Crystal, Functional, Remark, Result
"crystalline TiN in contact with a-HfSiO₄, with 7 O/nm² at the interface", r2SCAN with HSE06 band edges, a learned potential made the glass; doubtful, hole barrier height 2.797 eV
Bi₂Ru₂O₇(100) contact on SrTe(100), r2SCAN+rVV10 with HSE06 band edges, this method failed a lab check: a barrier's change between two metals on one substrate, electron barrier height 1.79 eV; hole barrier height 0.41 eV
crystalline Pd3Hf on amorphous ZrO2 with 2 O/nm² between them, r2SCAN with HSE06 band edges, a learned potential made the glass; doubtful, hole barrier height 3.704 eV
La on ZnTe(001), r2SCAN, -, interface energy -3.18 J m⁻²
largely disordered Ni3Lu on amorphous Al2O3 with 7 O/nm² between them, r2SCAN, a learned potential made the glass, separated-electrode WF 3.866 eV
SiO₂(101) (P4₃2₁2) with a Ho(101̄0) overlayer, r2SCAN+rVV10, -, shortest interatomic distance across the interface 2.06 Å
MgAl₂C₂(101̄1) on a BaO₂(110) substrate, r2SCAN+rVV10 with HSE06 band edges, -, VBO (film relative to the substrate) 3.16 eV; CBO (film relative to the substrate) 1.83 eV
Cu₃Au(111) contact on MnPS₃(001), r2SCAN+rVV10 with HSE06 band edges, this method failed a lab check: a barrier's change between two metals on one substrate, electron barrier height 1.02 eV; hole barrier height 1.97 eV
SiC₂N₄(110) with a Tb₂O₂Te(101) overlayer, r2SCAN+rVV10, -, work of separation per unit area 0.54 J m⁻²; shortest interatomic distance across the interface 2.38 Å; dipole potential step across the interface -2.50 eV
"AlGaAs₂(112) [zincblende (110)] on an AlInAs₂(100) [zincblende (110)] substrate, fit 4", r2SCAN+rVV10, not checked against measurements, VBO (film relative to the substrate) -0.16 eV; CBO (film relative to the substrate) 0.08 eV
6H-SiC(0001̄)/V₂H interface, r2SCAN with HSE06 band edges, this method failed its lab check, electron barrier height 0.84 eV; hole barrier height 2.07 eV
monoclinic HfZrO₄(001) [ferroelectric hafnia (100)] with a NbP(001) overlayer, r2SCAN+rVV10, -, shortest interatomic distance across the interface 2.01 Å; dipole potential step across the interface -0.08 eV
Ta₂O₅(110)/TiN(001) interface, r2SCAN+rVV10, this method failed a lab check: a work of adhesion's change between two substrates, interface separation energy 1.28 J m⁻²; interfacial work of adhesion (bounded above by 2γ of the metal) 1.28 J m⁻²; contact angle 106 °
a-Al₂Zr₂O₇/3C-SiC, r2SCAN with hybrid band edges, a learned potential made the glass; this method failed its lab check, "conduction band offset (CBO, the insulator relative to the semiconductor) 2.325 eV; valence band offset (VBO, hole barrier) 1.788 eV"
BaPdS₂(110) with an YH₂(111) overlayer, r2SCAN+rVV10, this method failed a lab check: work of separation, work of separation per unit area 1.39 J m⁻²
Al(111) on MgAl2O4(001) (spinel structure), r2SCAN+rVV10 with HSE06 band edges, -, electron barrier height 2.50 eV